Simulation summary

At the r2SCAN+rVV10 level, orthorhombic palladium diselenide (at 300 K) shows a median speed of the phonons responsible for heat conduction along the hardest heat-flow direction of 0.96 km/s and a median relaxation time τ of the heat carriers in the most thermally resistive direction of 44 ps.
According to HSE06 + SOC, HfBa<sub>2</sub>S<sub>4</sub> (space group I4/mmm) has an undoped Seebeck coefficient α at 900 K (scattering rate ∝ DOS) of -934 μV K⁻¹.
According to DFT-r2SCAN, pyrite-type CdS<sub>2</sub> has a dimensionless Fröhlich coupling strength for electrons of 1.28, a polaron binding energy E<sub>pol</sub> (electron) of 33 meV, a polaron-renormalized electron effective mass of 0.71 mₑ, a dimensionless Fröhlich hole–phonon coupling constant of 1.41, a hole polaron binding energy of 37 meV and an effective mass of the hole polaron of 0.79 mₑ.
At the r2SCAN + SOC level, wurtz-stannite CdCu<sub>2</sub>SiSe<sub>4</sub> (remark: The undoped crystal's own electrons and holes change the coefficient by 10 μV/K or more up to 10¹⁸ per cm³ at 900 K, and the second set's often at heavier doping and lower temperature too. Those values hang on the gap, and on giving electrons and holes the same relaxation time. r2SCAN usually makes a gap too narrow. HSE06 gives these bands a gap of 1.53 eV) shows an undoped a-axis Seebeck coefficient at 600 K of -400 μV K⁻¹, an undoped a-axis Seebeck coefficient at 900 K of -290 μV K⁻¹, a thermoelectric power of the undoped crystal parallel to the b axis at 600 K of -597 μV K⁻¹, a thermoelectric power of the undoped crystal parallel to the b axis at 900 K of -408 μV K⁻¹, a Seebeck coefficient S<sub>c</sub> of the undoped material at 600 K of -582 μV K⁻¹ and a Seebeck coefficient S<sub>c</sub> of the undoped material at 900 K of -386 μV K⁻¹.
According to HSE06 + SOC, p-type carriers in strontium zinc oxide (space group P3<sub>1</sub>21) has a thermopower at 600 K for a doping level of 1e+18 cm⁻³ of 836 μV K⁻¹, a thermopower at 600 K for a doping level of 1e+19 cm⁻³ of 638 μV K⁻¹, a thermopower at 600 K for a doping level of 1e+20 cm⁻³ of 440 μV K⁻¹ and a thermopower at 600 K for a doping level of 1e+21 cm⁻³ of 245 μV K⁻¹.
According to DFT-r2SCAN, beta-stannous fluoride (space group P2<sub>1</sub>2<sub>1</sub>2<sub>1</sub>) has a vibrational frequency with the highest IR intensity of 350 cm-1, a band strength A of the most intense IR absorption of 244 km/mol, a total intensity of the IR-active modes of 1227 km/mol and a maximum polar-mode LO frequency ω<sub>LO</sub> of 511 cm-1.
At the DFT-r2SCAN level, wurtzite-stannite CdCu<sub>2</sub>SiS<sub>4</sub> shows a conduction band edge slope dE_c/dT at 300 K with fixed lattice parameters of -0.18 meV/K, a fixed-lattice zero-point renormalisation of the conduction band edge of -43 meV and a conduction band edge shift at 300 K (fixed lattice) of -79 meV.
According to HSE06 + SOC, p-type carriers in WYN<sub>3</sub> (space group Ama2) has a (S²σ/τ)_max at T = 300 K of 29 ×10¹⁰ W/(m K² s), a (S²σ/τ)_max at T = 600 K of 46 ×10¹⁰ W/(m K² s) and a (S²σ/τ)_max at T = 900 K of 50 ×10¹⁰ W/(m K² s).
According to HSE06 + SOC, n-type conduction in Au<sub>2</sub>Ba<sub>5</sub>O<sub>8</sub> (space group I4/mmm) has a thermopower at 300 K for a doping level of 1e+18 cm⁻³ of -422 μV K⁻¹, a thermopower at 300 K for a doping level of 1e+19 cm⁻³ of -231 μV K⁻¹, a thermopower at 300 K for a doping level of 1e+20 cm⁻³ of -81 μV K⁻¹ and a thermopower at 300 K for a doping level of 1e+21 cm⁻³ of -17 μV K⁻¹.
At the DFT-r2SCAN level, double perovskite RuErSr<sub>2</sub>O<sub>6</sub> shows an rms displacement u<sub>rms</sub> of Ru along [100] at T = 298 K of 0.052 Å, a b-axis RMS displacement of Ru at 298 K of 0.052 Å, a root-mean-square displacement of ruthenium along the c axis at 298 K of 0.053 Å, an rms displacement u<sub>rms</sub> of O along [100] at T = 298 K of 0.087 Å, a b-axis RMS displacement of O at 298 K of 0.090 Å and a root-mean-square displacement of oxygen along the c axis at 298 K of 0.088 Å.
At the r2SCAN + SOC level, ReP<sub>3</sub> (space group Pnma) (remark: The undoped crystal's own electrons and holes change the coefficient by 10 μV/K or more up to 10¹⁸ per cm³ at 300 K, up to 10²⁰ at 600 K and up to 10²⁰ at 900 K, and the second set's often at heavier doping and lower temperature too. Those values, of which some even have their sign reversed, hang on the gap, and on giving electrons and holes the same relaxation time. r2SCAN usually makes a gap too narrow. HSE06 gives these bands a gap of 0.39 eV) shows a Seebeck coefficient S<sub>c</sub> of the undoped material at 300 K of 25 μV K⁻¹, a Seebeck coefficient S<sub>c</sub> of the undoped material at 600 K of 13 μV K⁻¹ and a Seebeck coefficient S<sub>c</sub> of the undoped material at 900 K of 9 μV K⁻¹.
According to HSE06 + SOC, ScNbNi2Sn2 (space group R3m) has an intrinsic electrical conductivity divided by the relaxation time at 300 K of 5.2e-05 ×10¹⁸ per Ω m s, an intrinsic electrical conductivity divided by the relaxation time at 600 K of 0.047 ×10¹⁸ per Ω m s and an intrinsic electrical conductivity divided by the relaxation time at 900 K of 0.57 ×10¹⁸ per Ω m s.